{"formula": "copper gold oxide (Cu₂Au₂O₃)", "sg": "I4₁/amd", "case": "(100) surface plane", "xc": "r2SCAN", "surface energy [J/m²]": 0.92}
{"formula": "Rb₂MgZn₂Si₂H₁₀ (11̄0)", "sg": "P1̄", "xc": "r2SCAN", "surface energy [J/m²]": 0.25}
{"formula": "Ti₂CoAl₃ intermetallic", "sg": "R3̄m", "case": "(022̄1) surface plane", "xc": "r2SCAN", "surface energy [J/m²]": 1.79}
{"formula": "CsPb30Se30Br", "sg": "R-3", "case": "(11-20) surface", "xc": "r2SCAN", "surface energy [J/m²]": 0.30}
{"formula": "Cs₂SiF₆ (551)", "sg": "Fm3̄m", "xc": "r2SCAN", "surface energy [J/m²]": 0.18}
{"formula": "LiCu₅P₂S₈ (011)", "sg": "Pm", "xc": "r2SCAN", "surface energy [J/m²]": 0.26}
{"formula": "cadmium niobium oxide (Cd₂Nb₂O₇)", "sg": "Ima2", "case": "(011) surface plane", "xc": "r2SCAN", "remark": "may be polar", "surface energy [J/m²]": 1.37}
{"formula": "manganese palladium germanide (MnPdGe)", "sg": "Ima2", "case": "(101) surface plane", "xc": "r2SCAN", "surface energy [J/m²]": 1.07}
{"formula": "RhSn₄ intermetallic", "sg": "P3₁21", "case": "(101̄2) surface plane", "xc": "r2SCAN", "surface energy [J/m²]": 0.74}
{"formula": "AuSc₃₁Se₃₂S₁₆ (131)", "sg": "C2/m", "xc": "r2SCAN", "surface energy [J/m²]": 0.52}
{"formula": "Sc3C2", "sg": "Fddd", "case": "(115) surface", "xc": "r2SCAN", "surface energy [J/m²]": 1.57}
{"formula": "lithium zinc phosphide (Li₇ZnP)", "sg": "P3m1", "case": "(101̄0) surface plane", "xc": "r2SCAN", "surface energy [J/m²]": 0.57}
{"formula": "InRh₁₂Sb₁₀Se₁₃ (101)", "sg": "P1", "xc": "r2SCAN+rVV10", "surface energy [J/m²]": 1.11}
{"formula": "indium gallium iodide (InGaI₄)", "sg": "Pnna", "case": "(111) surface plane", "xc": "r2SCAN+rVV10", "surface energy [J/m²]": 0.18}
{"formula": "mercury cadmium selenide (Hg₃CdSe₄)", "sg": "Pmn2₁", "case": "(110) surface plane", "xc": "r2SCAN+rVV10", "surface energy [J/m²]": 0.27}
{"formula": "cesium potassium gadolinium hydride (Cs₂KGdH₆)", "sg": "Fm3̄m", "case": "(100) surface plane", "xc": "r2SCAN", "surface energy [J/m²]": 0.29}
{"formula": "Zr₆O₂N (101̄1)", "sg": "P3̄1m", "xc": "r2SCAN", "surface energy [J/m²]": 1.96}
{"formula": "Li2Mo2Se3", "sg": "P-1", "case": "(010) surface", "xc": "r2SCAN", "surface energy [J/m²]": 0.33}
{"formula": "Ca₅In₂Pb₁₃ intermetallic", "sg": "P4/m", "case": "(001) surface plane", "xc": "r2SCAN", "surface energy [J/m²]": 0.51}
{"formula": "Co₁₆OsPt₁₅ intermetallic", "sg": "P4/mmm", "case": "(111) surface plane", "xc": "r2SCAN", "surface energy [J/m²]": 1.83}
{"formula": "LaCdTiNbO7", "sg": "Imma", "case": "(010) surface", "xc": "PBEsol", "surface energy [J/m²]": 1.03}
{"formula": "vanadium boride (V₅B₁₂)", "sg": "R3̄m", "case": "(0001) surface plane", "xc": "r2SCAN", "surface energy [J/m²]": 3.42}
{"formula": "SrCaPd", "sg": "Pnma", "case": "(001) surface", "xc": "r2SCAN", "surface energy [J/m²]": 0.55}
{"formula": "cesium sodium tantalum selenide (Cs₂NaTaSe₄)", "sg": "Fddd", "case": "(013) surface plane", "xc": "r2SCAN+rVV10", "surface energy [J/m²]": 0.23}
{"formula": "Nb₅WOs₂ intermetallic", "sg": "R3̄m", "case": "(112̄6) surface plane", "xc": "r2SCAN", "surface energy [J/m²]": 3.13}
{"formula": "zirconium bromide (ZrBr₂)", "sg": "P1̄", "case": "(103̄) surface plane", "xc": "r2SCAN+rVV10", "surface energy [J/m²]": 0.25}
{"formula": "indium gallium sulfide (InGa₃S₅)", "sg": "P1", "case": "(010) surface plane", "xc": "r2SCAN+rVV10", "remark": "may be polar", "surface energy [J/m²]": 0.55}
{"formula": "Hf5As4", "sg": "I4/m", "case": "(001) surface", "xc": "r2SCAN", "surface energy [J/m²]": 0.64}
{"formula": "wurtzite-derived CdSnN₂ (120)", "xc": "r2SCAN", "surface energy [J/m²]": 1.23}
{"formula": "zirconium nitride (Zr₄N₅)", "sg": "I4/m", "case": "(310) surface plane", "xc": "r2SCAN", "surface energy [J/m²]": 1.21}
{"formula": "V₅NiRh₂ intermetallic", "sg": "P4̄m2", "case": "(112) surface plane", "xc": "r2SCAN", "surface energy [J/m²]": 2.78}
{"formula": "Ho₂ScHfRe₆Os₂ (011̄3)", "sg": "P3m1", "xc": "r2SCAN", "surface energy [J/m²]": 2.66}